gaseous Se(NEtMe)2⁺, doublet, cation of: bis(ethylmethylamido)selenium
functional: ωB97X-D3(BJ)
remark: the ion is at best metastable
center-to-ligand d_min(Se–N): 1.748 Å
longest center-to-ligand Se–N distance: 1.806 Å
∠N–Se–N: 105 degrees